Relaxed structures from a DFT study of these cases:
- the reaction Ti(CH3COO)2* + CH3COOH(g) → Ti(CH3COO)3* + H* (on O) at a top Ti atom (originally bonded to 5 O) on bare anatase TiO2(101)
- a top Ti atom (originally bonded to 5 O) carrying 2 CH3COO (the surface has 2 H on its O atoms) on bare anatase TiO2(101)
- a top Ti atom (originally bonded to 5 O) carrying 3 CH3COO (the surface has 3 H on its O atoms) on bare anatase TiO2(101)

They can include metastable forms and reference structures, such as a clean host or a free molecule. Learned potentials proposed many of the starting structures, and made any amorphous part.

A slab (C6H12O134Ti64), relaxed in r2SCAN+rVV10 with the first 48 atoms held:
216
Lattice="12.7285 0 0 -3.7716 12.1569 0 0 0 32.5" pbc="T T F"
O 11.499 0.903 6
O 6.255 2.423 6
O 1.01 3.942 6
O 8.494 5.462 6
O 3.249 6.982 6
O -1.995 8.501 6
O 5.488 10.021 6
O 0.244 11.54 6
O 8.688 0.63 6.66
O 3.443 2.15 6.66
O 10.927 3.67 6.66
O 5.682 5.189 6.66
O 0.438 6.709 6.66
O 7.922 8.229 6.66
O 2.677 9.748 6.66
O -2.568 11.268 6.66
Ti 2.732 0.33 6.878
Ti 10.216 1.849 6.878
Ti 4.971 3.369 6.878
Ti -0.273 4.889 6.878
Ti 7.211 6.408 6.878
Ti 1.966 7.928 6.878
Ti 9.45 9.448 6.878
Ti 4.205 10.967 6.878
Ti 12.449 0.203 7.408
O 1.151 1.494 7.402
Ti 7.205 1.722 7.408
O 8.635 3.014 7.402
Ti 1.96 3.242 7.408
O 3.39 4.533 7.402
Ti 9.444 4.762 7.408
O -1.854 6.053 7.402
Ti 4.199 6.281 7.408
O 5.63 7.573 7.402
Ti -1.045 7.801 7.408
O 0.385 9.092 7.402
Ti 6.439 9.32 7.408
O 7.869 10.612 7.402
Ti 1.194 10.84 7.408
O 2.624 12.132 7.402
O 10.98 1.286 8.378
O 5.735 2.806 8.378
O 0.491 4.326 8.378
O 7.974 5.845 8.378
O 2.73 7.365 8.378
O -2.515 8.884 8.378
O 4.969 10.404 8.378
O -0.276 11.924 8.378
O 9.787 4.514 9.441
O 7.544 1.464 9.454
O 2.301 2.985 9.451
O 4.539 6.027 9.461
O -0.701 7.551 9.454
O 6.782 9.073 9.455
O 1.544 10.589 9.46
O -3.703 12.107 9.466
Ti 11.401 0.975 10.318
Ti 6.141 2.496 10.312
Ti 0.893 4.03 10.321
Ti 8.373 5.554 10.312
Ti 3.134 7.066 10.305
Ti -2.098 8.586 10.308
Ti 5.376 10.112 10.319
Ti 0.122 11.624 10.303
O 4.696 1.219 10.389
O -0.547 2.745 10.377
O 6.927 4.268 10.377
O 1.696 5.788 10.381
O 9.175 7.308 10.384
O 3.931 8.825 10.377
O -1.314 10.348 10.384
O 6.171 11.862 10.382
O 2.375 0.59 10.943
O 9.853 2.113 10.921
O 4.608 3.63 10.937
O -0.631 5.155 10.936
O 6.851 6.673 10.931
O 1.611 8.197 10.927
O 9.091 9.715 10.94
O 3.847 11.228 10.946
Ti 8.443 0.822 11.014
Ti 3.179 2.343 10.999
Ti 10.668 3.852 10.976
Ti 5.435 5.365 11.012
Ti 0.192 6.895 11.024
Ti 7.67 8.422 10.996
Ti 2.435 9.928 11.007
Ti -2.825 11.453 11.046
O 6.995 1.889 11.839
O 1.748 3.412 11.841
O 9.216 4.907 11.829
O -1.251 7.978 11.839
O 0.975 10.976 11.846
O 12.227 0.359 11.858
O 3.98 6.462 11.856
O 6.21 9.481 11.852
O 10.986 3.605 12.932
O 7.978 8.185 12.95
O 8.756 0.571 12.975
O 3.494 2.101 12.966
O 5.74 5.144 12.97
O 0.535 6.692 12.966
O 2.76 9.675 13.011
O -2.501 11.219 13.004
Ti 1.269 10.772 13.743
Ti 12.582 0.106 13.826
O 5.85 0.363 13.83
Ti 7.307 1.616 13.783
Ti 2.063 3.171 13.814
Ti 9.553 4.69 13.775
Ti 4.28 6.225 13.76
O 10.35 6.441 13.806
Ti -0.92 7.724 13.777
Ti 6.535 9.257 13.8
O 0.64 1.868 13.865
O 8.128 3.376 13.88
O 2.885 4.93 13.889
O 5.091 7.972 13.902
O -0.118 9.471 13.92
O 7.348 10.988 13.895
O 11.04 1.242 14.438
O 5.793 2.758 14.411
O 0.551 4.28 14.379
O 8.052 5.783 14.421
O -2.449 8.841 14.426
Ti 4.347 1.481 14.496
Ti -0.884 2.986 14.456
Ti 6.634 4.475 14.503
O 2.807 7.324 14.537
Ti 8.861 7.546 14.458
O 5.043 10.345 14.506
O -0.214 11.871 14.456
Ti 1.359 6.02 14.579
Ti 3.608 9.076 14.585
Ti -1.646 10.578 14.619
Ti 5.85 12.114 14.564
O 8.116 0.959 15.336
O 10.449 4.074 15.307
O 5.215 5.606 15.326
O -0.135 7.033 15.317
O 7.41 8.568 15.324
O 2.178 10.2 15.34
O 2.925 2.546 15.357
O -3.082 11.658 15.384
O 4.724 1.247 16.427
O -0.497 2.754 16.413
O 9.21 7.299 16.397
O 6.924 4.231 16.46
O 1.619 5.709 16.466
O -1.326 10.318 16.53
O 6.187 11.902 16.486
O 3.87 8.928 16.734
O 9.23 2.59 17.22
Ti 5.351 5.397 17.193
O 0.906 8.65 17.152
Ti 2.315 9.925 17.195
Ti 8.463 0.739 17.327
Ti 10.728 3.866 17.309
Ti 0.207 6.871 17.312
Ti 7.723 8.461 17.29
O 1.807 1.031 17.415
Ti 3.224 2.324 17.41
O 4.09 4.05 17.429
O -1.217 5.573 17.357
O 8.548 10.158 17.438
Ti -2.722 11.412 17.428
O 3.28 11.625 17.489
O 6.228 7.139 17.563
O 3.887 6.516 17.673
O 6.204 9.524 17.738
Ti 5.457 0.663 17.927
Ti 0.22 2.198 17.934
Ti 7.794 3.604 17.94
Ti 9.919 6.758 17.932
O 0.939 11.049 18.035
O 6.978 1.889 18.126
O 9.251 4.924 18.14
Ti 2.469 5.273 18.115
Ti 6.976 11.335 18.107
O 12.254 0.388 18.172
O 1.75 3.409 18.168
O -1.289 7.929 18.177
Ti 4.836 8.23 18.244
Ti -0.533 9.725 18.167
O 9.411 0.286 18.815
O 4.178 1.611 18.814
O 11.59 3.118 18.774
O 1.135 6.306 18.797
O 8.607 7.684 18.766
O 6.455 4.784 18.855
O -1.838 10.752 18.896
O 2.703 9.009 19.026
H 6.8 5.561 19.316
O 0.616 9.159 19.823
H 8.804 1.995 19.88
O 8.688 2.96 19.949
O 3.36 5.283 19.934
H 9.599 3.29 19.969
O 4.904 6.922 19.997
C 1.821 8.841 19.953
O 5.111 9.396 19.959
O 7.042 10.55 19.977
C 4.369 5.867 20.435
C 6.14 9.863 20.533
H 2.049 7.165 21.178
C 2.256 8.236 21.245
H 5.357 4.254 21.366
H 3.32 8.391 21.407
C 4.954 5.226 21.66
C 6.281 9.58 21.999
H 5.743 5.835 22.093
H 6.287 8.497 22.138
H 1.656 8.645 22.056
H 4.163 5.044 22.388
H 7.188 10.021 22.401
H 5.406 9.969 22.522

A slab (C6H12O134Ti64), relaxed in r2SCAN+rVV10 with the first 48 atoms held:
216
Lattice="12.7285 0 0 -3.7716 12.1569 0 0 0 32.5" pbc="T T F"
O 11.499 0.903 6
O 6.255 2.423 6
O 1.01 3.942 6
O 8.494 5.462 6
O 3.249 6.982 6
O -1.995 8.501 6
O 5.488 10.021 6
O 0.244 11.54 6
O 8.688 0.63 6.66
O 3.443 2.15 6.66
O 10.927 3.67 6.66
O 5.682 5.189 6.66
O 0.438 6.709 6.66
O 7.922 8.229 6.66
O 2.677 9.748 6.66
O -2.568 11.268 6.66
Ti 2.732 0.33 6.878
Ti 10.216 1.849 6.878
Ti 4.971 3.369 6.878
Ti -0.273 4.889 6.878
Ti 7.211 6.408 6.878
Ti 1.966 7.928 6.878
Ti 9.45 9.448 6.878
Ti 4.205 10.967 6.878
Ti 12.449 0.203 7.408
O 1.151 1.494 7.402
Ti 7.205 1.722 7.408
O 8.635 3.014 7.402
Ti 1.96 3.242 7.408
O 3.39 4.533 7.402
Ti 9.444 4.762 7.408
O -1.854 6.053 7.402
Ti 4.199 6.281 7.408
O 5.63 7.573 7.402
Ti -1.045 7.801 7.408
O 0.385 9.092 7.402
Ti 6.439 9.32 7.408
O 7.869 10.612 7.402
Ti 1.194 10.84 7.408
O 2.624 12.132 7.402
O 10.98 1.286 8.378
O 5.735 2.806 8.378
O 0.491 4.326 8.378
O 7.974 5.845 8.378
O 2.73 7.365 8.378
O -2.515 8.884 8.378
O 4.969 10.404 8.378
O -0.276 11.924 8.378
O 2.3 2.987 9.446
O 9.784 4.513 9.441
O 7.545 1.461 9.458
O 4.539 6.031 9.456
O -0.702 7.552 9.454
O 6.788 9.073 9.463
O 1.543 10.59 9.458
O -3.706 12.105 9.466
Ti 11.39 0.973 10.319
Ti 6.147 2.498 10.315
Ti 0.889 4.033 10.317
Ti 8.371 5.56 10.309
Ti 3.137 7.066 10.312
Ti -2.104 8.587 10.31
Ti 5.391 10.1 10.317
Ti 0.12 11.627 10.302
O 4.697 1.221 10.385
O -0.551 2.744 10.375
O 6.931 4.267 10.379
O 1.692 5.788 10.377
O 9.176 7.31 10.386
O 3.932 8.827 10.377
O -1.314 10.348 10.387
O 6.169 11.86 10.383
O 2.373 0.592 10.936
O 9.85 2.109 10.922
O 4.61 3.631 10.931
O -0.631 5.154 10.937
O 6.852 6.676 10.929
O 1.61 8.198 10.924
Ti 8.434 0.815 11.019
Ti 3.182 2.344 10.988
Ti 10.668 3.848 10.972
Ti 5.43 5.37 11.005
Ti 0.192 6.897 11.013
Ti 7.674 8.419 11.034
O 9.095 9.714 10.953
Ti 2.438 9.931 10.998
O 3.847 11.228 10.954
Ti -2.827 11.457 11.037
O 6.997 1.881 11.844
O 1.748 3.41 11.835
O 9.222 4.926 11.83
O -1.254 7.972 11.841
O 0.978 10.985 11.845
O 12.219 0.352 11.858
O 3.977 6.458 11.852
O 6.216 9.48 11.855
O 10.975 3.596 12.921
O 5.749 5.154 12.947
O 8.76 0.572 12.997
O 3.494 2.098 12.952
O 0.537 6.695 12.963
O 7.983 8.177 12.986
O 2.751 9.67 13.004
O -2.498 11.23 13.003
Ti 1.269 10.783 13.741
Ti 12.554 0.098 13.825
O 5.861 0.362 13.843
Ti 7.319 1.624 13.798
Ti 2.054 3.169 13.799
Ti 9.539 4.704 13.761
Ti 4.295 6.223 13.784
O 10.354 6.444 13.85
Ti -0.93 7.73 13.774
Ti 6.564 9.235 13.805
O 0.629 1.861 13.85
O 8.127 3.384 13.863
O 2.886 4.925 13.887
O 5.089 7.98 13.887
O -0.122 9.479 13.912
O 7.337 10.988 13.894
O 0.545 4.282 14.347
O 5.786 2.764 14.372
Ti -0.882 2.978 14.433
O -2.446 8.847 14.419
O 11.038 1.226 14.483
Ti 4.35 1.491 14.48
Ti 6.619 4.489 14.48
O 8.059 5.787 14.462
Ti 1.364 6.024 14.549
O 5.033 10.352 14.494
O -0.21 11.874 14.465
O 2.816 7.321 14.561
Ti 8.875 7.542 14.573
Ti 3.615 9.087 14.557
Ti -1.649 10.584 14.588
Ti 5.828 12.102 14.59
O 2.906 2.514 15.339
O 10.439 4.058 15.283
O 5.23 5.614 15.301
O -0.109 7.062 15.315
O 2.185 10.209 15.338
O 8.136 0.981 15.368
O 7.392 8.596 15.354
O -3.115 11.623 15.385
O 4.753 1.286 16.425
O -0.484 2.795 16.379
O 6.869 4.17 16.417
O 1.584 5.667 16.455
O 9.245 7.383 16.488
O -1.353 10.313 16.523
O 6.144 11.81 16.55
O 3.936 8.997 16.719
Ti 10.646 3.878 17.237
Ti 5.41 5.242 17.224
O 0.953 8.658 17.183
Ti 2.315 9.981 17.192
O 9.252 2.568 17.28
Ti 0.166 6.872 17.291
Ti 7.903 8.322 17.29
Ti 8.47 0.817 17.389
O 1.795 0.994 17.398
Ti 3.224 2.266 17.385
O 4.046 4.016 17.365
O -1.239 5.606 17.362
Ti -2.734 11.393 17.399
O 6.207 7.293 17.451
O 8.357 10.151 17.492
O 3.283 11.655 17.514
O 3.849 6.457 17.61
Ti 5.491 0.7 17.93
Ti 0.201 2.282 17.917
O 9.151 4.969 17.866
Ti 7.695 3.733 18.025
O 0.929 11.079 17.987
Ti 2.392 5.216 18.072
Ti 4.663 7.995 18.112
Ti -0.523 9.731 18.148
O 12.255 0.463 18.156
O 6.991 1.906 18.18
O 1.752 3.387 18.187
O -1.248 7.963 18.197
Ti 7.031 11.533 18.156
Ti 10.033 6.654 18.399
O 11.59 3.178 18.736
O 6.377 4.779 18.738
O 4.16 1.595 18.806
O 1.114 6.272 18.791
O 9.438 0.358 18.884
O 8.595 7.676 18.868
O 5.97 9.487 18.947
O -1.88 10.73 18.868
O 2.773 9.138 19.074
O 0.655 9.234 19.817
O 3.395 5.264 19.885
H 9.189 2.597 19.981
O 8.657 3.407 20.009
O 10.49 5.921 20.032
O 4.628 7.138 19.952
C 1.863 8.969 19.982
C 6.669 9.703 20.029
H -1.358 5.53 20.104
O 7.38 10.726 20.05
H 9.291 4.137 20.154
C 4.271 5.998 20.404
H 6.965 7.789 20.852
C 6.66 8.78 21.19
H 5.92 5.089 21.309
H 2.081 7.356 21.302
C 2.267 8.433 21.318
H 3.317 8.611 21.524
C 4.964 5.508 21.636
H 5.652 8.693 21.593
H 7.349 9.156 21.94
H 4.385 4.724 22.117
H 1.629 8.869 22.083
H 5.168 6.327 22.323

A slab (C6H12O134Ti64), relaxed in r2SCAN+rVV10 with the first 48 atoms held:
216
Lattice="12.7285 0 0 -3.7716 12.1569 0 0 0 32.5" pbc="T T F"
O 11.499 0.903 6
O 6.255 2.423 6
O 1.01 3.942 6
O 8.494 5.462 6
O 3.249 6.982 6
O -1.995 8.501 6
O 5.488 10.021 6
O 0.244 11.54 6
O 8.688 0.63 6.66
O 3.443 2.15 6.66
O 10.927 3.67 6.66
O 5.682 5.189 6.66
O 0.438 6.709 6.66
O 7.922 8.229 6.66
O 2.677 9.748 6.66
O -2.568 11.268 6.66
Ti 2.732 0.33 6.878
Ti 10.216 1.849 6.878
Ti 4.971 3.369 6.878
Ti -0.273 4.889 6.878
Ti 7.211 6.408 6.878
Ti 1.966 7.928 6.878
Ti 9.45 9.448 6.878
Ti 4.205 10.967 6.878
Ti 12.449 0.203 7.408
O 1.151 1.494 7.402
Ti 7.205 1.722 7.408
O 8.635 3.014 7.402
Ti 1.96 3.242 7.408
O 3.39 4.533 7.402
Ti 9.444 4.762 7.408
O -1.854 6.053 7.402
Ti 4.199 6.281 7.408
O 5.63 7.573 7.402
Ti -1.045 7.801 7.408
O 0.385 9.092 7.402
Ti 6.439 9.32 7.408
O 7.869 10.612 7.402
Ti 1.194 10.84 7.408
O 2.624 12.132 7.402
O 10.98 1.286 8.378
O 5.735 2.806 8.378
O 0.491 4.326 8.378
O 7.974 5.845 8.378
O 2.73 7.365 8.378
O -2.515 8.884 8.378
O 4.969 10.404 8.378
O -0.276 11.924 8.378
O 2.3 2.991 9.45
O 9.789 4.51 9.446
O 6.777 9.07 9.447
O -3.709 12.111 9.449
O 7.55 1.464 9.459
O 4.541 6.03 9.457
O -0.693 7.549 9.458
O 1.542 10.584 9.461
Ti 11.38 0.988 10.32
Ti 6.149 2.489 10.316
Ti 0.898 4.034 10.321
Ti 8.376 5.546 10.318
Ti 3.137 7.069 10.307
Ti -2.092 8.584 10.316
Ti 5.358 10.113 10.304
Ti 0.138 11.619 10.326
O 4.7 1.222 10.383
O -0.548 2.748 10.379
O 6.938 4.26 10.382
O 1.694 5.79 10.38
O 9.178 7.305 10.377
O 3.932 8.822 10.387
O -1.31 10.342 10.382
O 6.165 11.864 10.378
O 2.373 0.595 10.924
O 9.856 2.113 10.94
O 4.611 3.63 10.924
O -0.629 5.156 10.941
O 6.852 6.67 10.925
O 1.612 8.193 10.949
O 9.093 9.713 10.922
O 3.845 11.227 10.942
Ti 8.436 0.818 11.03
Ti 3.184 2.339 10.987
Ti 10.673 3.861 10.983
Ti 5.434 5.359 11.004
Ti 0.188 6.899 11.024
Ti 7.678 8.415 10.975
Ti 2.412 9.94 11.021
Ti -2.826 11.46 10.986
O 12.225 0.352 11.843
O 6.991 1.875 11.849
O 1.755 3.415 11.845
O 9.229 4.917 11.839
O -1.25 7.957 11.845
O 6.221 9.493 11.839
O 3.977 6.436 11.851
O 0.983 10.992 11.853
O 11.006 3.614 12.944
O 7.982 8.18 12.936
O -2.496 11.226 12.949
O 8.759 0.556 12.986
O 3.511 2.098 12.95
O 5.752 5.127 12.961
O 0.533 6.663 12.997
O 2.762 9.696 13.002
Ti 6.51 9.26 13.738
Ti 12.563 0.113 13.804
Ti 7.335 1.596 13.806
Ti 2.084 3.167 13.808
Ti 9.567 4.665 13.795
Ti 4.308 6.215 13.755
O 10.382 6.421 13.845
Ti -0.888 7.714 13.807
O 5.09 7.968 13.841
Ti 1.327 10.737 13.842
O 5.896 0.332 13.882
O 0.656 1.863 13.864
O 8.144 3.369 13.866
O 2.899 4.919 13.912
O -0.115 9.462 13.867
O 7.362 10.969 13.901
O 11.056 1.233 14.4
O 5.805 2.746 14.4
O 0.569 4.272 14.414
O 8.07 5.772 14.428
Ti 8.887 7.529 14.424
O -2.447 8.84 14.37
O -0.205 11.868 14.414
Ti 4.365 1.464 14.472
Ti -0.86 2.982 14.463
Ti 6.648 4.461 14.498
O 2.819 7.302 14.536
O 5.054 10.342 14.506
Ti -1.644 10.587 14.473
Ti 1.375 6.021 14.599
Ti 3.591 9.072 14.571
Ti 5.862 12.106 14.597
O 2.958 2.518 15.342
O 10.445 4.03 15.332
O 5.262 5.627 15.317
O 7.368 8.515 15.304
O -3.062 11.62 15.344
O 8.177 0.998 15.363
O -0.065 7.103 15.376
O 2.152 10.087 15.39
O 4.739 1.177 16.417
O -0.507 2.697 16.405
O 9.277 7.351 16.363
O -1.255 10.29 16.416
O 6.928 4.162 16.451
O 1.63 5.677 16.515
O 6.256 11.939 16.494
O 3.984 8.835 16.551
H 4.872 9.1 16.929
Ti 5.421 5.278 17.178
Ti 7.627 8.495 17.168
Ti 10.734 3.814 17.345
H 3.839 7.325 17.3
Ti 8.527 0.718 17.387
O 1.845 0.979 17.365
Ti 3.265 2.251 17.383
O 9.281 2.53 17.389
O 4.114 3.986 17.422
O -1.195 5.569 17.38
Ti 0.279 6.822 17.398
O 1.087 8.56 17.448
O 8.635 10.045 17.415
Ti -2.735 11.393 17.383
O 3.309 11.624 17.378
Ti 2.517 9.857 17.495
O 6.436 6.953 17.645
O 3.893 6.411 17.672
O 6.225 9.554 17.678
Ti 9.994 6.735 17.838
Ti 5.498 0.611 17.914
Ti 0.236 2.136 17.912
Ti -0.507 9.743 17.923
Ti 7.774 3.584 18.023
O 9.25 4.934 17.992
O 12.302 0.323 18.13
O 6.994 1.848 18.148
O 1.775 3.333 18.144
Ti 2.455 5.153 18.148
O 1.005 10.97 18.147
Ti 6.973 11.229 18.128
O -1.252 7.939 18.164
O 9.398 0.065 18.848
O 4.208 1.555 18.799
O 11.677 3.111 18.768
O 6.452 4.803 18.79
O 8.554 7.493 18.805
O -1.774 10.705 18.804
O 1.137 6.139 18.876
O 3.281 9.383 19.045
H 4.193 9.185 19.292
Ti 6.916 6.587 19.42
O 8.315 3.461 20.027
O 3.415 5.016 19.957
O 7.426 10.431 19.969
O 6.68 8.366 20.338
O 5.166 6.339 20.364
C 7.515 9.315 20.535
C 4.466 5.293 20.581
O 8.085 5.591 20.695
C 8.443 4.375 20.872
H 9.563 9.426 21.028
H 5.421 3.511 21.111
C 8.633 9.118 21.509
C 4.922 4.332 21.635
H 8.691 8.086 21.844
H 10.182 4.101 22.016
H 4.067 3.913 22.161
C 9.101 4.043 22.174
H 5.622 4.801 22.324
H 8.472 9.78 22.363
H 8.867 3.02 22.461
H 8.822 4.751 22.95
